DFT results

[r2SCAN+rVV10] otherwise clean Si(001)-(2×1) surface, band of the symmetric Si-H stretch of SiH2 bonded to two Si (one mode per cell) at the reacting site before the step SiH2* → Si* + H2(g) (bridging the two atoms of one dimer (Si and Si)), 2.4 nm² cell: harmonic wavenumber = 2199 cm⁻¹, Morse-corrected vibrational frequency = 2120 cm⁻¹, harmonic frequency ω of the deuterated analog (D for H) = 1572 cm⁻¹